crystal, symmetry, case, theory, remark, result
K2H6SnO6, R-3, "neutral hydrogen vacancy, 60-atom cell, from the pure elements", DFT-r2SCAN, -, formation energy E_f 2.9 eV
In3PAs2, Pm, "Fe substituting for In (site 3 of 6), 8.33% Fe", r²SCAN+rVV10, -, net spin magnetic moment per cell 5 μ_B; largest local spin magnetic moment μ_spin 3.634 μ_B
RuV2Ti, F-43m, -, DFT-r2SCAN, -, heat of formation -0.3 eV/atom
(100) ordered CuIn0.5Al0.5Te2 surface, I-4, 6.1 Å film, HISS+SOC, -, IP 5.5 eV
Fe2Co2Ni, R3m, "(11-20) surface, 3.7 Å film", AM05, -, WF 3.8 eV
Ga2FeZr6, P-62m, "neutral iron on the zirconium site (14-fold site), 27-atom cell, from the pure elements", MACE-MPA-0 (machine-learned potential), -, formation energy E_f 1.0 eV
(110) NH4At surface, P-43m, 6.2 Å film, DFT-PBEsol, -, surface energy σ 0.1 J/m²
(001) NbCaO3 surface, Pnma, 8.2 Å film, MACE-MPA-0 (machine-learned potential), -, surface energy σ 1.0 J/m²
SnCdCu2Te4, I-42m, "selenium substitutional on cadmium, 1 in 4", r²SCAN+SOC, doubtful: it includes the strain energy of another functional's geometry, energy of substitution 2.2 eV
HfGeO4, I41/a, "iridium substitutional on hafnium, 1 in 10", vdW-DF, doubtful: it includes the strain energy of another functional's geometry, energy of substitution 11.3 eV
ordered Hf0.5Ti0.5NiSi, R3m, -, GAM, -, theoretical VBM–CBM gap 0.7 eV
Na6TeSeH2, Fm-3m, -, MACE-MPA-0 (machine-learned potential), -, bulk modulus B 24 GPa